Computed values

* Mn2InGe (space group P4/mmm): DFT-r2SCAN (remark: doubtful: it relaxed to a cell whose proportions differ from the given one's by over 8%) volume 17 Å³/atom
* Sc3VRu4 (space group R-3m), +1.5% biaxial strain in the (0001) plane, other dimensions held: DFT-r2SCAN mean distance to the nearest neighbour 2.625 Å, shortest distance from Ru to its first shell of neighbours 2.586 Å, longest distance from Ru to its first shell of neighbours 3.338 Å